wurtzite SiC, +4.5% (10-10) biaxial strain, out-of-plane dimension fixed by PET-OMAD-S (machine-learned potential) => E_strained − E_unstrained 66.54 meV per atom, average in-plane stress (tensile positive) 20.80 GPa
bcc Li, -1.5% (111) biaxial strain by PET-OMat-S (machine-learned potential) => E_strained − E_unstrained 0.834 meV per atom, average in-plane stress (tensile positive) -0.445 GPa
InGaN2 in #115, uniaxially strained by +2.4% along [001], zero transverse strain by DFT (PBEsol) => E_strained − E_unstrained 4.523 meV per atom
B2 YZn in Pm-3m, +2% biaxial strain in the (001) plane, other dimensions held by SevenNet-0 (machine-learned potential) => E_strained − E_unstrained 7.466 meV per atom, average in-plane stress (tensile positive) 2.503 GPa
InP, uniaxially strained by -2.25% along [001], zero transverse strain by GFN1-xTB (tight binding) => E_strained − E_unstrained 3.892 meV per atom, uniaxial stress (tension positive) -2.102 GPa
GeSi3 in #115, +3.6% (110) biaxial strain, out-of-plane dimension fixed by DFT (PBE) => E_strained − E_unstrained 30.50 meV per atom, average in-plane stress (tensile positive) 5.911 GPa
galena (PbS) in Fm-3m, -1.5% biaxial strain in the (111) plane by WC => E_strained − E_unstrained 3.147 meV per atom, average in-plane stress (tensile positive) -1.297 GPa
B3N2As in #119, -1.6% (001) biaxial strain by GFN1-xTB (tight binding) => E_strained − E_unstrained 7.788 meV per atom, average in-plane stress (tensile positive) -9.698 GPa
GaAs, strained +1.5% in shear between [110] and [001] by DFT (PBE) => E_strained − E_unstrained 0.854 meV per atom, stress in shear 0.778 GPa
bct In, uniaxially strained by +2.4% along [100], zero transverse strain by DFT (PBEsol) (remark: doubtful) => E_strained − E_unstrained 1.654 meV per atom
cubic BaF2 in #225, -2% (111) biaxial strain by WC => E_strained − E_unstrained 5.109 meV per atom, average in-plane stress (tensile positive) -2.124 GPa
GaBAs2 in #115, +2.4% (001) biaxial strain, out-of-plane dimension fixed by MACE-MPA-0 (machine-learned potential) => E_strained − E_unstrained 10.88 meV per atom, average in-plane stress (tensile positive) 3.745 GPa